Relaxed structures from a DFT study of hexafluorobutadiene adsorbed on bare TiN(111), ending in Ti

They can include metastable forms and reference structures, such as a clean host or a free molecule. Learned potentials proposed many of the starting structures, and made any amorphous part.

A slab (C4F6N36O12Ti48, net moment 3.9 μB), relaxed in r2SCAN+rVV10 with the first 48 atoms held:
106
Lattice="10.3475 0 0 -5.1737 8.9612 0 0 0 29" pbc="T T F"
O 1.725 0 5
O 6.898 0 5
O -0.862 1.494 5
O 4.311 1.494 5
O 1.725 2.987 5
O 6.898 2.987 5
O -0.862 4.481 5
O 4.311 4.481 5
O -3.449 5.974 5
O 1.725 5.974 5
O -0.862 7.468 5
O 4.311 7.468 5
Ti 3.449 0 5.95
Ti 8.623 0 5.95
Ti 0.862 1.494 5.95
Ti 6.036 1.494 5.95
Ti -1.725 2.987 5.95
Ti 3.449 2.987 5.95
Ti 0.862 4.481 5.95
Ti 6.036 4.481 5.95
Ti -1.725 5.974 5.95
Ti 3.449 5.974 5.95
Ti -4.311 7.468 5.95
Ti 0.862 7.468 5.95
N 0 0 7.17
N 5.174 0 7.17
N 2.587 1.494 7.17
N 7.761 1.494 7.17
N 0 2.987 7.17
N 5.174 2.987 7.17
N -2.587 4.481 7.17
N 2.587 4.481 7.17
N 0 5.974 7.17
N 5.174 5.974 7.17
N -2.587 7.468 7.17
N 2.587 7.468 7.17
Ti 1.725 0 8.389
Ti 6.898 0 8.389
Ti -0.862 1.494 8.389
Ti 4.311 1.494 8.389
Ti 1.725 2.987 8.389
Ti 6.898 2.987 8.389
Ti -0.862 4.481 8.389
Ti 4.311 4.481 8.389
Ti -3.449 5.974 8.389
Ti 1.725 5.974 8.389
Ti -0.862 7.468 8.389
Ti 4.311 7.468 8.389
N 3.442 0.004 9.627
N 8.623 0.008 9.633
N 0.868 1.496 9.639
N 6.044 1.498 9.628
N -1.709 2.992 9.633
N 3.456 2.989 9.638
N 0.875 4.475 9.635
N 6.037 4.478 9.627
N -1.73 5.972 9.62
N 3.445 5.97 9.634
N 0.858 7.471 9.623
N 6.019 7.471 9.625
Ti 5.173 0.01 10.84
Ti 0.001 5.961 10.826
Ti -2.622 7.464 10.838
Ti 2.57 7.469 10.837
Ti -0.005 0.019 10.871
Ti 2.596 1.499 10.869
Ti 7.77 1.508 10.863
Ti 0.03 2.992 10.901
Ti 5.184 2.977 10.877
Ti 2.588 4.466 10.892
Ti 7.756 4.474 10.856
Ti 5.172 5.963 10.863
N 1.703 0.004 12.038
N 6.902 0.001 12.034
N -0.843 7.453 11.998
N 4.295 7.482 12.034
N -0.844 1.498 12.112
N 4.327 1.488 12.1
N 1.728 2.994 12.139
N 6.905 2.973 12.099
N -0.834 4.48 12.089
N 4.312 4.484 12.091
N 1.716 5.989 12.061
N 6.864 5.984 12.072
Ti -1.726 5.992 13.146
Ti 6.075 1.431 13.24
Ti -1.702 2.999 13.192
Ti 3.473 2.981 13.19
Ti 6.043 4.475 13.186
Ti -1.729 8.88 13.181
Ti 3.423 8.959 13.249
Ti 0.899 1.488 13.292
Ti 0.869 4.62 13.318
Ti 3.472 6.028 13.25
Ti 0.842 7.487 13.319
Ti 6.013 7.503 13.278
F 4.236 7.518 14.533
F 1.99 6.02 14.584
F 1.752 8.952 14.559
C -1.2 7.437 14.73
C -0.563 6.199 14.832
C -3.277 8.607 14.825
F 1.232 0.867 15.364
C -2.05 8.34 15.434
F -0.175 5.684 16.026
F 3.518 0.014 16.549

A slab (C4F6N36O12Ti48, net moment 0.4 μB), relaxed in r2SCAN+rVV10 with the first 48 atoms held:
106
Lattice="10.3475 0 0 -5.1737 8.9612 0 0 0 29" pbc="T T F"
O 1.725 0 5
O 6.898 0 5
O -0.862 1.494 5
O 4.311 1.494 5
O 1.725 2.987 5
O 6.898 2.987 5
O -0.862 4.481 5
O 4.311 4.481 5
O -3.449 5.974 5
O 1.725 5.974 5
O -0.862 7.468 5
O 4.311 7.468 5
Ti 3.449 0 5.95
Ti 8.623 0 5.95
Ti 0.862 1.494 5.95
Ti 6.036 1.494 5.95
Ti -1.725 2.987 5.95
Ti 3.449 2.987 5.95
Ti 0.862 4.481 5.95
Ti 6.036 4.481 5.95
Ti -1.725 5.974 5.95
Ti 3.449 5.974 5.95
Ti -4.311 7.468 5.95
Ti 0.862 7.468 5.95
N 0 0 7.17
N 5.174 0 7.17
N 2.587 1.494 7.17
N 7.761 1.494 7.17
N 0 2.987 7.17
N 5.174 2.987 7.17
N -2.587 4.481 7.17
N 2.587 4.481 7.17
N 0 5.974 7.17
N 5.174 5.974 7.17
N -2.587 7.468 7.17
N 2.587 7.468 7.17
Ti 1.725 0 8.389
Ti 6.898 0 8.389
Ti -0.862 1.494 8.389
Ti 4.311 1.494 8.389
Ti 1.725 2.987 8.389
Ti 6.898 2.987 8.389
Ti -0.862 4.481 8.389
Ti 4.311 4.481 8.389
Ti -3.449 5.974 8.389
Ti 1.725 5.974 8.389
Ti -0.862 7.468 8.389
Ti 4.311 7.468 8.389
N 3.451 0.007 9.622
N 8.626 0.001 9.625
N 0.856 1.5 9.624
N 6.029 1.489 9.622
N 3.448 2.992 9.623
N 8.618 2.981 9.621
N 0.867 4.471 9.621
N 6.042 4.483 9.625
N -1.725 5.977 9.624
N 3.461 5.971 9.618
N -4.304 7.479 9.626
N 0.864 7.466 9.623
Ti 2.576 1.485 10.827
Ti 7.733 1.482 10.849
Ti 5.176 2.984 10.831
Ti 0.01 5.946 10.843
Ti 0.015 0.009 10.879
Ti -0.021 2.988 10.868
Ti -2.575 4.485 10.877
Ti 2.591 4.494 10.863
Ti 5.199 5.992 10.863
Ti -2.575 7.479 10.853
Ti 2.586 7.455 10.857
Ti 0.01 8.955 10.86
N 4.327 4.515 12.044
N 4.319 7.48 12.045
N 6.907 0.008 12.083
N -0.864 1.495 12.1
N 4.333 1.484 12.085
N 1.705 2.993 12.1
N 6.89 2.985 12.07
N -0.884 4.448 12.065
N -3.457 5.999 12.097
N 1.759 5.979 12.071
N -0.864 7.471 12.096
N -3.459 8.945 12.081
Ti 0.822 4.537 13.145
Ti 3.502 2.989 13.189
Ti 8.618 2.957 13.205
Ti 6.01 4.405 13.235
Ti -1.723 5.946 13.161
Ti 3.49 6.006 13.216
Ti 0.89 7.478 13.169
Ti 6.009 7.46 13.239
Ti 3.459 8.934 13.162
Ti 3.344 0.109 13.289
Ti 0.937 1.472 13.31
Ti 6.065 1.538 13.28
F -0.044 3.073 14.399
F 2.529 4.6 14.363
F -0.008 5.991 14.421
F -2.541 7.359 14.391
F 0.033 8.842 14.392
C 5.149 3.132 14.614
C 3.043 1.675 14.863
C 1.925 0.908 15.045
C 4.218 2.32 15.081
F 1.714 0.206 16.187

A slab (C4F6N36O12Ti48, net moment 3 μB), relaxed in r2SCAN+rVV10 with the first 48 atoms held:
106
Lattice="10.3475 0 0 -5.1737 8.9612 0 0 0 29" pbc="T T F"
O 1.725 0 5
O 6.898 0 5
O -0.862 1.494 5
O 4.311 1.494 5
O 1.725 2.987 5
O 6.898 2.987 5
O -0.862 4.481 5
O 4.311 4.481 5
O -3.449 5.974 5
O 1.725 5.974 5
O -0.862 7.468 5
O 4.311 7.468 5
Ti 3.449 0 5.95
Ti 8.623 0 5.95
Ti 0.862 1.494 5.95
Ti 6.036 1.494 5.95
Ti -1.725 2.987 5.95
Ti 3.449 2.987 5.95
Ti 0.862 4.481 5.95
Ti 6.036 4.481 5.95
Ti -1.725 5.974 5.95
Ti 3.449 5.974 5.95
Ti -4.311 7.468 5.95
Ti 0.862 7.468 5.95
N 0 0 7.17
N 5.174 0 7.17
N 2.587 1.494 7.17
N 7.761 1.494 7.17
N 0 2.987 7.17
N 5.174 2.987 7.17
N -2.587 4.481 7.17
N 2.587 4.481 7.17
N 0 5.974 7.17
N 5.174 5.974 7.17
N -2.587 7.468 7.17
N 2.587 7.468 7.17
Ti 1.725 0 8.389
Ti 6.898 0 8.389
Ti -0.862 1.494 8.389
Ti 4.311 1.494 8.389
Ti 1.725 2.987 8.389
Ti 6.898 2.987 8.389
Ti -0.862 4.481 8.389
Ti 4.311 4.481 8.389
Ti -3.449 5.974 8.389
Ti 1.725 5.974 8.389
Ti -0.862 7.468 8.389
Ti 4.311 7.468 8.389
N 3.452 0.02 9.625
N 0.86 1.505 9.626
N 6.04 1.49 9.621
N -1.72 2.991 9.63
N 3.446 2.995 9.624
N 0.849 4.491 9.635
N 6.043 4.479 9.62
N -1.719 5.984 9.637
N 3.451 5.966 9.625
N -4.304 7.481 9.624
N 0.86 7.458 9.633
N 3.46 8.951 9.627
Ti 7.774 1.478 10.841
Ti 5.175 2.975 10.84
Ti -2.577 4.493 10.845
Ti 5.188 5.989 10.82
Ti 2.589 7.439 10.842
Ti -2.571 7.497 10.836
Ti 0.015 0.015 10.871
Ti 2.58 1.521 10.88
Ti 0 2.995 10.874
Ti 2.558 4.49 10.859
Ti -0.017 5.978 10.915
Ti 0.008 8.957 10.851
N 6.901 0.008 12.027
N 6.906 2.957 12.004
N 4.329 4.479 11.995
N 6.872 5.959 12.034
N 1.726 0.033 12.095
N 4.332 1.489 12.069
N 9.474 1.496 12.099
N 1.722 3.013 12.084
N -0.873 4.495 12.144
N 1.731 5.978 12.149
N -0.852 7.474 12.12
N 4.328 7.48 12.083
Ti 3.459 0.042 13.159
Ti 0.832 1.533 13.22
Ti 3.444 3.019 13.224
Ti 8.562 2.997 13.199
Ti 0.863 4.482 13.234
Ti 3.593 5.891 13.227
Ti -4.284 7.459 13.217
Ti 0.91 7.536 13.229
Ti 3.416 8.953 13.202
Ti 6.073 1.476 13.258
Ti 6.033 4.391 13.281
Ti -1.869 6.013 13.28
F -0.028 0.065 14.428
F -0.006 5.995 14.438
F 6.942 2.878 14.542
F 6.964 0.03 14.56
C 5.387 5.986 14.646
C 3.749 4.303 14.722
C 6.806 5.97 14.742
C 4.314 5.37 15.375
F -3 5.788 15.998
F 3.901 5.865 16.564

A slab (C4F6N36O12Ti48, net moment 9.2 μB), relaxed in r2SCAN+rVV10 with the first 48 atoms held:
106
Lattice="10.3475 0 0 -5.1737 8.9612 0 0 0 29" pbc="T T F"
O 1.725 0 5
O 6.898 0 5
O -0.862 1.494 5
O 4.311 1.494 5
O 1.725 2.987 5
O 6.898 2.987 5
O -0.862 4.481 5
O 4.311 4.481 5
O -3.449 5.974 5
O 1.725 5.974 5
O -0.862 7.468 5
O 4.311 7.468 5
Ti 3.449 0 5.95
Ti 8.623 0 5.95
Ti 0.862 1.494 5.95
Ti 6.036 1.494 5.95
Ti -1.725 2.987 5.95
Ti 3.449 2.987 5.95
Ti 0.862 4.481 5.95
Ti 6.036 4.481 5.95
Ti -1.725 5.974 5.95
Ti 3.449 5.974 5.95
Ti -4.311 7.468 5.95
Ti 0.862 7.468 5.95
N 0 0 7.17
N 5.174 0 7.17
N 2.587 1.494 7.17
N 7.761 1.494 7.17
N 0 2.987 7.17
N 5.174 2.987 7.17
N -2.587 4.481 7.17
N 2.587 4.481 7.17
N 0 5.974 7.17
N 5.174 5.974 7.17
N -2.587 7.468 7.17
N 2.587 7.468 7.17
Ti 1.725 0 8.389
Ti 6.898 0 8.389
Ti -0.862 1.494 8.389
Ti 4.311 1.494 8.389
Ti 1.725 2.987 8.389
Ti 6.898 2.987 8.389
Ti -0.862 4.481 8.389
Ti 4.311 4.481 8.389
Ti -3.449 5.974 8.389
Ti 1.725 5.974 8.389
Ti -0.862 7.468 8.389
Ti 4.311 7.468 8.389
N 3.451 0.002 9.629
N 8.624 0.005 9.628
N 0.862 1.5 9.629
N 6.039 1.496 9.63
N -1.723 2.991 9.633
N 3.452 2.99 9.627
N 0.861 4.484 9.63
N 6.041 4.484 9.63
N -1.724 5.976 9.633
N 3.452 5.978 9.627
N -4.307 7.471 9.629
N 0.862 7.468 9.63
Ti 0.002 0 10.864
Ti 5.176 0.002 10.864
Ti 2.587 1.495 10.862
Ti 7.764 1.5 10.874
Ti -0.005 2.986 10.873
Ti 5.173 2.987 10.862
Ti -2.58 4.483 10.884
Ti 2.588 4.482 10.863
Ti -0.004 5.977 10.873
Ti 5.174 5.975 10.862
Ti -2.584 7.463 10.874
Ti 2.587 7.468 10.862
N 1.73 0.003 12.078
N 6.902 0.006 12.08
N -0.862 1.503 12.09
N 4.313 1.501 12.076
N 1.727 2.991 12.079
N 6.905 2.991 12.09
N -0.863 4.485 12.097
N 4.313 4.485 12.078
N -3.442 5.98 12.091
N 1.727 5.98 12.078
N -0.862 7.468 12.092
N 4.313 7.47 12.077
Ti 3.459 0.02 13.203
Ti 8.633 0.001 13.203
Ti 0.875 1.496 13.205
Ti 6.032 1.501 13.205
Ti 3.453 2.999 13.207
Ti 0.878 4.492 13.198
Ti 6.032 4.49 13.198
Ti 3.453 5.982 13.207
Ti -4.315 7.482 13.203
Ti 0.874 7.482 13.206
Ti -1.72 2.996 13.264
Ti -1.719 5.983 13.265
F 8.657 2.844 15.578
F -1.752 6.146 15.581
C -2.099 3.892 16.4
C -1.337 5.096 16.398
F 6.521 2.513 17.132
C -0.263 5.354 17.146
F 0.405 6.468 17.112
C 7.187 3.628 17.163
F 0.243 4.493 17.985
F 6.69 4.483 18.014

A slab (C4F6N36O12Ti48, net moment 7.1 μB), relaxed in rev-vdW-DF2 with the first 48 atoms held:
106
Lattice="10.362 0 0 -5.181 8.9737 0 0 0 29.0406" pbc="T T F"
O 1.727 0 5.007
O 6.908 0 5.007
O -0.863 1.496 5.007
O 4.317 1.496 5.007
O 1.727 2.991 5.007
O 6.908 2.991 5.007
O -0.863 4.487 5.007
O 4.317 4.487 5.007
O -3.454 5.982 5.007
O 1.727 5.982 5.007
O -0.863 7.479 5.007
O 4.317 7.479 5.007
Ti 3.454 0 5.958
Ti 8.635 0 5.958
Ti 0.863 1.496 5.958
Ti 6.045 1.496 5.958
Ti -1.727 2.991 5.958
Ti 3.454 2.991 5.958
Ti 0.863 4.487 5.958
Ti 6.045 4.487 5.958
Ti -1.727 5.982 5.958
Ti 3.454 5.982 5.958
Ti -4.317 7.479 5.958
Ti 0.863 7.479 5.958
N 0 0 7.18
N 5.181 0 7.18
N 2.591 1.496 7.18
N 7.772 1.496 7.18
N 0 2.991 7.18
N 5.181 2.991 7.18
N -2.591 4.487 7.18
N 2.591 4.487 7.18
N 0 5.982 7.18
N 5.181 5.982 7.18
N -2.591 7.479 7.18
N 2.591 7.479 7.18
Ti 1.727 0 8.401
Ti 6.908 0 8.401
Ti -0.863 1.496 8.401
Ti 4.317 1.496 8.401
Ti 1.727 2.991 8.401
Ti 6.908 2.991 8.401
Ti -0.863 4.487 8.401
Ti 4.317 4.487 8.401
Ti -3.454 5.982 8.401
Ti 1.727 5.982 8.401
Ti -0.863 7.479 8.401
Ti 4.317 7.479 8.401
N 3.455 0.001 9.639
N 8.636 0.005 9.639
N 0.863 1.501 9.64
N 6.048 1.498 9.641
N -1.726 2.996 9.643
N 3.456 2.994 9.638
N 0.862 4.49 9.641
N 6.05 4.49 9.641
N -1.727 5.984 9.643
N 3.456 5.986 9.638
N -4.314 7.482 9.64
N 0.863 7.479 9.64
Ti 0.001 0.002 10.876
Ti 5.182 0 10.875
Ti 2.591 1.498 10.875
Ti 7.775 1.502 10.887
Ti -0.005 2.991 10.887
Ti 5.181 2.991 10.875
Ti -2.586 4.489 10.897
Ti 2.592 4.488 10.875
Ti -0.005 5.985 10.886
Ti 5.182 5.984 10.875
Ti -2.588 7.474 10.888
Ti 2.591 7.478 10.875
N 1.73 0.003 12.104
N 6.911 0.005 12.104
N -0.863 1.504 12.118
N 4.319 1.501 12.103
N 1.729 2.995 12.104
N 6.915 2.995 12.117
N -0.866 4.491 12.122
N 4.318 4.491 12.104
N -3.447 5.988 12.119
N 1.729 5.987 12.104
N -0.864 7.479 12.119
N 4.318 7.481 12.103
Ti 3.46 0.019 13.209
Ti 8.641 -0.001 13.209
Ti 0.876 1.498 13.21
Ti 6.04 1.501 13.209
Ti 3.458 3.001 13.215
Ti 0.876 4.496 13.204
Ti 6.037 4.495 13.204
Ti 3.457 5.99 13.215
Ti -4.322 7.491 13.209
Ti 0.875 7.49 13.21
Ti -1.722 2.998 13.267
Ti -1.722 5.99 13.266
F 8.646 2.831 15.598
F -1.789 6.182 15.59
C -2.156 3.908 16.392
C -1.38 5.108 16.404
F 6.445 2.533 17.119
C 7.129 3.652 17.15
C -0.32 5.361 17.187
F 0.368 6.477 17.168
F 0.168 4.482 18.037
F 6.615 4.533 17.984

A slab (C4F6N36O12Ti48, net moment 6.7 μB), relaxed in vdW-DF2 with the first 48 atoms held:
106
Lattice="10.6041 0 0 -5.3021 9.1834 0 0 0 29.7192" pbc="T T F"
O 1.768 0 5.124
O 7.069 0 5.124
O -0.883 1.531 5.124
O 4.418 1.531 5.124
O 1.768 3.061 5.124
O 7.069 3.061 5.124
O -0.883 4.592 5.124
O 4.418 4.592 5.124
O -3.535 6.122 5.124
O 1.768 6.122 5.124
O -0.883 7.653 5.124
O 4.418 7.653 5.124
Ti 3.534 0 6.098
Ti 8.837 0 6.098
Ti 0.883 1.531 6.098
Ti 6.186 1.531 6.098
Ti -1.768 3.061 6.098
Ti 3.534 3.061 6.098
Ti 0.883 4.592 6.098
Ti 6.186 4.592 6.098
Ti -1.768 6.122 6.098
Ti 3.534 6.122 6.098
Ti -4.418 7.653 6.098
Ti 0.883 7.653 6.098
N 0 0 7.348
N 5.302 0 7.348
N 2.651 1.531 7.348
N 7.953 1.531 7.348
N 0 3.061 7.348
N 5.302 3.061 7.348
N -2.651 4.592 7.348
N 2.651 4.592 7.348
N 0 6.122 7.348
N 5.302 6.122 7.348
N -2.651 7.653 7.348
N 2.651 7.653 7.348
Ti 1.768 0 8.597
Ti 7.069 0 8.597
Ti -0.883 1.531 8.597
Ti 4.418 1.531 8.597
Ti 1.768 3.061 8.597
Ti 7.069 3.061 8.597
Ti -0.883 4.592 8.597
Ti 4.418 4.592 8.597
Ti -3.535 6.122 8.597
Ti 1.768 6.122 8.597
Ti -0.883 7.653 8.597
Ti 4.418 7.653 8.597
N 3.536 0 9.861
N 8.838 0.005 9.861
N 0.883 1.535 9.862
N 6.189 1.532 9.863
N -1.767 3.065 9.867
N 3.537 3.063 9.859
N 0.882 4.594 9.863
N 6.191 4.594 9.863
N -1.767 6.123 9.867
N 3.537 6.125 9.86
N -4.415 7.656 9.863
N 0.883 7.653 9.863
Ti 0.002 0 11.126
Ti 5.304 0.001 11.126
Ti 2.651 1.532 11.127
Ti 7.956 1.537 11.141
Ti -0.006 3.059 11.139
Ti 5.3 3.06 11.125
Ti 2.653 4.592 11.125
Ti -0.006 6.126 11.138
Ti 5.301 6.124 11.125
Ti -2.649 7.646 11.142
Ti 2.651 7.653 11.127
Ti -2.644 4.593 11.152
N 1.77 0.001 12.386
N 7.072 0.005 12.386
N -0.884 1.538 12.4
N 4.419 1.534 12.385
N 1.769 3.063 12.385
N 7.076 3.064 12.397
N -0.885 4.595 12.403
N 4.417 4.595 12.384
N -3.528 6.126 12.401
N 1.769 6.126 12.384
N -0.884 7.652 12.401
N 4.419 7.656 12.385
Ti 3.541 0.017 13.517
Ti 8.843 -0.001 13.518
Ti 0.895 1.531 13.519
Ti 6.18 1.536 13.519
Ti 3.538 3.071 13.524
Ti 0.899 4.601 13.507
Ti 6.175 4.597 13.507
Ti 3.537 6.128 13.524
Ti -4.425 7.664 13.518
Ti 0.896 7.665 13.519
Ti -1.764 3.068 13.585
Ti -1.761 6.129 13.584
F 8.893 2.955 15.967
F -1.853 6.268 15.958
C -2.155 4.001 16.862
C -1.424 5.225 16.865
F 6.784 2.493 17.6
C 7.421 3.658 17.648
F 0.238 6.731 17.613
C -0.402 5.568 17.659
F 6.894 4.48 18.558
F 0.113 4.749 18.578

A slab (C4F6N36O12Ti48), relaxed in rev-vdW-DF2 with the first 48 atoms held:
106
Lattice="10.362 0 0 -5.181 8.9737 0 0 0 29.0406" pbc="T T F"
O 1.727 0 5.007
O 6.908 0 5.007
O -0.863 1.496 5.007
O 4.317 1.496 5.007
O 1.727 2.991 5.007
O 6.908 2.991 5.007
O -0.863 4.487 5.007
O 4.317 4.487 5.007
O -3.454 5.982 5.007
O 1.727 5.982 5.007
O -0.863 7.479 5.007
O 4.317 7.479 5.007
Ti 3.454 0 5.958
Ti 8.635 0 5.958
Ti 0.863 1.496 5.958
Ti 6.045 1.496 5.958
Ti -1.727 2.991 5.958
Ti 3.454 2.991 5.958
Ti 0.863 4.487 5.958
Ti 6.045 4.487 5.958
Ti -1.727 5.982 5.958
Ti 3.454 5.982 5.958
Ti -4.317 7.479 5.958
Ti 0.863 7.479 5.958
N 0 0 7.18
N 5.181 0 7.18
N 2.591 1.496 7.18
N 7.772 1.496 7.18
N 0 2.991 7.18
N 5.181 2.991 7.18
N -2.591 4.487 7.18
N 2.591 4.487 7.18
N 0 5.982 7.18
N 5.181 5.982 7.18
N -2.591 7.479 7.18
N 2.591 7.479 7.18
Ti 1.727 0 8.401
Ti 6.908 0 8.401
Ti -0.863 1.496 8.401
Ti 4.317 1.496 8.401
Ti 1.727 2.991 8.401
Ti 6.908 2.991 8.401
Ti -0.863 4.487 8.401
Ti 4.317 4.487 8.401
Ti -3.454 5.982 8.401
Ti 1.727 5.982 8.401
Ti -0.863 7.479 8.401
Ti 4.317 7.479 8.401
N 3.457 0.005 9.637
N 8.639 0.001 9.64
N 0.86 1.5 9.639
N 6.039 1.491 9.636
N 3.452 2.994 9.637
N 8.631 2.986 9.636
N 0.868 4.476 9.636
N 6.049 4.49 9.638
N -1.726 5.986 9.638
N 3.464 5.978 9.634
N -4.31 7.49 9.639
N 0.866 7.475 9.637
Ti 2.586 1.486 10.85
Ti 5.183 2.989 10.847
Ti 0.011 0.008 10.893
Ti 7.749 1.487 10.864
Ti -0.019 2.988 10.88
Ti -2.582 4.493 10.888
Ti 2.593 4.494 10.879
Ti 0.011 5.955 10.858
Ti 5.203 6.005 10.875
Ti -2.579 7.486 10.868
Ti 2.594 7.468 10.869
Ti 0.014 8.965 10.875
N 6.92 0.006 12.109
N 4.337 1.489 12.101
N 9.496 1.49 12.126
N 1.71 2.992 12.121
N 6.902 2.987 12.09
N -0.886 4.455 12.087
N 4.338 4.52 12.061
N -3.461 6.003 12.119
N 1.76 5.987 12.092
N -0.867 7.486 12.117
N 4.325 7.49 12.076
N -3.465 8.96 12.103
Ti 3.506 3.002 13.203
Ti 8.641 2.961 13.214
Ti 6.021 4.41 13.236
Ti 0.827 4.536 13.173
Ti -1.719 5.968 13.177
Ti 3.485 5.997 13.219
Ti 0.876 7.485 13.186
Ti 6.032 7.473 13.243
Ti 3.461 8.944 13.175
Ti 3.358 0.103 13.305
Ti 0.932 1.487 13.309
Ti 6.049 1.538 13.284
F 2.536 4.61 14.416
F -2.554 7.363 14.441
F 0.053 8.848 14.448
F -0.06 3.075 14.451
F -0.008 5.993 14.461
C 5.172 3.145 14.637
C 3.064 1.678 14.893
C 1.931 0.933 15.067
C 4.244 2.325 15.104
F 1.679 0.253 16.227

A slab (C4F6N36O12Ti48), relaxed in vdW-DF2 with the first 48 atoms held:
106
Lattice="10.6041 0 0 -5.3021 9.1834 0 0 0 29.7192" pbc="T T F"
O 1.768 0 5.124
O 7.069 0 5.124
O -0.883 1.531 5.124
O 4.418 1.531 5.124
O 1.768 3.061 5.124
O 7.069 3.061 5.124
O -0.883 4.592 5.124
O 4.418 4.592 5.124
O -3.535 6.122 5.124
O 1.768 6.122 5.124
O -0.883 7.653 5.124
O 4.418 7.653 5.124
Ti 3.534 0 6.098
Ti 8.837 0 6.098
Ti 0.883 1.531 6.098
Ti 6.186 1.531 6.098
Ti -1.768 3.061 6.098
Ti 3.534 3.061 6.098
Ti 0.883 4.592 6.098
Ti 6.186 4.592 6.098
Ti -1.768 6.122 6.098
Ti 3.534 6.122 6.098
Ti -4.418 7.653 6.098
Ti 0.883 7.653 6.098
N 0 0 7.348
N 5.302 0 7.348
N 2.651 1.531 7.348
N 7.953 1.531 7.348
N 0 3.061 7.348
N 5.302 3.061 7.348
N -2.651 4.592 7.348
N 2.651 4.592 7.348
N 0 6.122 7.348
N 5.302 6.122 7.348
N -2.651 7.653 7.348
N 2.651 7.653 7.348
Ti 1.768 0 8.597
Ti 7.069 0 8.597
Ti -0.883 1.531 8.597
Ti 4.418 1.531 8.597
Ti 1.768 3.061 8.597
Ti 7.069 3.061 8.597
Ti -0.883 4.592 8.597
Ti 4.418 4.592 8.597
Ti -3.535 6.122 8.597
Ti 1.768 6.122 8.597
Ti -0.883 7.653 8.597
Ti 4.418 7.653 8.597
N 3.535 0.007 9.862
N 8.841 0 9.86
N 0.879 1.536 9.863
N 6.177 1.526 9.859
N 3.535 3.065 9.862
N 8.833 3.055 9.858
N 0.889 4.581 9.859
N 6.191 4.592 9.86
N -1.769 6.125 9.862
N 3.546 6.117 9.854
N -4.41 7.663 9.863
N 0.884 7.652 9.859
Ti 0.017 0.008 11.148
Ti 2.638 1.525 11.09
Ti 7.923 1.517 11.106
Ti -0.022 3.059 11.139
Ti 5.307 3.057 11.099
Ti -2.639 4.593 11.145
Ti 2.653 4.605 11.135
Ti 0.01 6.094 11.095
Ti 5.331 6.138 11.126
Ti 2.651 7.637 11.116
Ti -2.637 7.665 11.122
Ti 0.006 9.179 11.133
N 4.435 4.625 12.346
N 4.423 7.663 12.34
N 7.082 0.004 12.383
N 4.442 1.52 12.393
N 9.716 1.528 12.4
N 1.749 3.061 12.417
N 7.065 3.062 12.366
N -0.902 4.564 12.373
N -3.544 6.142 12.396
N 1.796 6.129 12.372
N -0.888 7.653 12.397
N -3.542 9.165 12.394
Ti 8.823 3.018 13.524
Ti 3.607 3.053 13.507
Ti 0.85 4.644 13.469
Ti -1.779 6.097 13.48
Ti 3.581 6.166 13.537
Ti 0.914 7.663 13.488
Ti 3.547 9.155 13.474
Ti 3.42 0.128 13.636
Ti 0.964 1.502 13.636
Ti 6.249 1.579 13.6
Ti 6.157 4.513 13.563
Ti 6.138 7.622 13.557
F 2.61 4.723 14.715
F -2.64 7.548 14.742
F 0.062 9.077 14.739
F -0.075 3.136 14.751
F -0.013 6.136 14.763
C 5.309 3.209 14.978
C 3.218 1.749 15.276
C 2.05 1.057 15.41
C 4.374 2.425 15.468
F 1.752 0.377 16.606
